Computed values

| Formula | Space group | Theory | Elastic constant (C44) [GPa] | Elastic constant (C55) [GPa] | Elastic constant (C66) [GPa] |
|---|---|---|---|---|---|
| vanadium pentoxide | Pbam, #55 | r²SCAN | 40.8 | 8.8 | 42.6 |